Q: What does PBEsol give for a neutral Se-on-Sn antisite in a sheet of Hf2SnSe6 (36-atom cell)?
A: The ionization energy is 5.8 eV.

Task: estimate the BEEF-vdW result for InAl$_2$B$_2$As$_5$(11-20) surface in R3m (7.6 Å thick film).
Answer: ionization energy 5.3 eV

Q: What does r2SCAN+rVV10 give for SrCaCr$_2$O$_8$(100) surface in I-4m2 (3.7 Å thick film)?
A: The ionization energy is 7.4 eV.

Q: What does r2SCAN give for Ag$_2$CuPS$_4$(100) surface in I-4 (11.1 Å thick film)?
A: The ionization energy is 5.9 eV.

Task: estimate the PBEsol result for CsLiCd$_3$O$_4$(010) surface in Cm (3.7 Å thick film).
Answer: ionization energy 3.4 eV

Q: What does PBEsol give for the (010) surface of Ga6P2As3Sb in Cm (17.9 Å film)?
A: The ionization energy is 4.8 eV.

Task: estimate the r2SCAN result for the (111) surface of antifluorite Mg2Ge in Fm-3m (14.7 Å film).
Answer: ionization energy 3.3 eV

Task: estimate the r2SCAN+D3(BJ) result for CsKS(100) surface in P4/nmm (10.1 Å thick film).
Answer: ionization energy 3.0 eV

Task: estimate the optB88-vdW result for a freestanding sheet of HfTeSe$_4$ in C2/m (layer count 2).
Answer: ionization energy 5.8 eV

Q: What does r2SCAN give for Ti$_2$Fe$_3$Sb$_2$(11-20) surface in R3m (4.2 Å thick film)?
A: The ionization energy is 4.2 eV.

Q: What does vdW-DF2 give for the (11-20) surface of Y2NiZnO6 in R-3 (10.9 Å film)?
A: The ionization energy is 6.6 eV.

Q: What does HSE06 give for Ag$_2$HgSiS$_3$Se(010) surface in Cm (3.9 Å thick film)?
A: The ionization energy is 6.1 eV.